Simulation summary

A-type Dy2O3 / DFT-r2SCAN / a-axis lattice thermal conductivity at 300 K (r2SCAN, phonon BTE): 5.97 W m⁻¹ K⁻¹ / component of the lattice thermal conductivity tensor along b at 300 K (DFT-r2SCAN, BTE): 5.97 W m⁻¹ K⁻¹ / r2SCAN BTE lattice thermal conductivity along c at 300 K: 5.61 W m⁻¹ K⁻¹ / phonon mean free path at 50% cumulative lattice thermal conductivity at 300 K (BTE, r2SCAN): 15.1 nm / lattice contribution to the thermal conductivity at 300 K (directional average, single isotope per element, r2SCAN + BTE): 5.87 W m⁻¹ K⁻¹ / four-phonon contribution to the total scattering rate of heat-carrying phonons at 300 K (BTE, r2SCAN): 13.2 %
Ba2NiO4 (I4/mmm) / DFT-r2SCAN / mass per unit volume: 6.48 g/cm³ / decomposition energy ΔEd (compound minus competing phases): 100 meV atom⁻¹ / cohesion energy: 4.96 eV atom⁻¹ / Fermi-level density of states: 0.65 per eV per atom
K2CdZnP2 (Pmma) / r²SCAN+rVV10 / heat of formation: -0.5 eV atom⁻¹
B3Re(10-10) surface (P-6m2) / DFT-PBEsol / surface energy σ: 3.3 J/m^2
Ba3Nb3O15W2 (P4/m) / optB86b-vdW / magnetization M: 0.0 μB per atom
ScTi2Ru3 (P-3m1), (10-14) surface / DFT-r2SCAN / surface energy σ: 2.7 J/m^2
LaMn2NTe2 (Pmmn) / DFT-r2SCAN / shear modulus of elasticity: 23 GPa / tensile modulus: 60 GPa
IrMg2O6Rh (R3) / DFT-r2SCAN / magnetization M: 0.2 μB per atom
CoFeNi2 (I4/mmm) / DFT-PBEsol / average transport spin polarization P (phonon scattering only): 88 % / maximum spin polarization of the phonon-limited current over all directions: 90 % / magnitude of the average transport spin polarization (electron–phonon scattering only): 88 % / ρel-ph (T = 300 K, lowest-resistivity direction): 1.90 μΩ-cm
N2OSc2Y (P3m1) / DFT-r2SCAN / transparency bandwidth above the lowest plasmon energy: 1.16 eV / width of the energy window where the principal components of Re ε differ in sign: 0.00 eV / chroma C*: 62 / lightness L*: 53 / a* (+ red, − green): 49 / colour coordinate b*: 38
As16Hg3Mg (P1), temperature: 600, bands: hse06, carriers: electrons, doping: 19 / AMSET without the carriers' screening of phonons (r²SCAN's bands fitted to HSE06's, with spin-orbit coupling) / μe (AMSET, 600 K): 44 cm2/V·s / AMSET electron mobility along the second-best axis at 600 K: 42 cm2/V·s / fraction of electron scattering due to polar phonons in the pure crystal at 600 K: 94 % / polar optical phonon scattering rate of electrons in the pure crystal at 600 K: 73.4 per ps / electron drift mobility μ computed using AMSET at a carrier density of 10¹⁹ cm⁻³ and 600 K: 38 cm2/V·s / electron conductivity σn at 600 K (10¹⁹ electrons/cm³, AMSET): 61 S/cm
As2Mg2Se3Te2 (P-3m1), temperature: 600, carriers: electrons, doping: 19 / r²SCAN's bands with HSE06's correction to the gap (with spin-orbit coupling) / theoretical band gap in the presence of spin-orbit coupling: 1.19 eV
AgGeSbSe3 (P31) / DFT-r2SCAN / mass per unit volume: 5.82 g/cm³ / cohesion energy: 3.03 eV atom⁻¹
InSbS3 (Pnma), wavelength: 355, thickness: 2000, diameter: 80, bias: 5, gap: HSE06, bands: semilocal / a photodiode's simulation (drift-diffusion, with HSE06's gap and AMSET on r²SCAN's bands) / photodiode 3 dB bandwidth: 1.86 GHz / photodiode quantum efficiency (QE) at 355 nm: 100 % / bandwidth × quantum efficiency: 1.86 GHz / saturation photocurrent density: 258.4 A/cm²
Co4FeGe4Mn4Ti3 (R3m) / DFT-r2SCAN / K0: 156 GPa
LiZnTiVN4 (Pc), (101) surface / DFT-r2SCAN / surface energy σ: 1.5 J/m^2
BeBr4Pb (I41/amd) / r²SCAN+rVV10 / V/N: 30 Å3/atom
Cl2Ti (P63/mmc) / HSE06+D3 / heat of formation: -1.8 eV atom⁻¹; vs observed: Cl2Ti (P-3m1): formation enthalpy = -513.8 kJ/mol (298 K)
I3Sn (R-3c) / G₀W₀@r²SCAN / G0W0/r2SCAN relative band narrowing at EF: -16 % / width of the occupied bands in r²SCAN-based single-shot GW: 4.48 eV / Z(EF) from r2SCAN-based G0W0: 0.62
AuSbTe(001) surface (P212121) / r²SCAN+rVV10 / surface energy σ: 0.2 J/m^2
Os3Re (P63/mmc) / DFT-r2SCAN / mass per unit volume: 22.21 g/cm³ / decomposition energy ΔEd (compound minus competing phases): -26 meV atom⁻¹ / cohesion energy: 7.97 eV atom⁻¹ / Fermi-level density of states: 0.54 per eV per atom
BF7S(01-15) surface (R3) / r²SCAN+rVV10 / surface energy σ: 0.1 J/m^2
Li2Mg2S3 (P63/mmc) / HSE06+D3 / theoretical smallest direct band-gap energy Eg,dir: 5.14 eV / mass per unit volume: 2.43 g/cm³ / decomposition energy ΔEd (compound minus competing phases): 29 meV atom⁻¹
Cu5Rb3Se5(101) surface (Imm2) / r²SCAN+rVV10 / surface energy σ: 0.3 J/m^2